Calculated properties

HISS run on TaMn4Al3(110) surface [P4/mmm, tetragonal], slab thickness = 4.2 Å (remark: doubtful) finished: density of states within about 0.2 eV of the Fermi level = 0.366 states/eV per atom, spin polarisation near the Fermi level = -33.07 %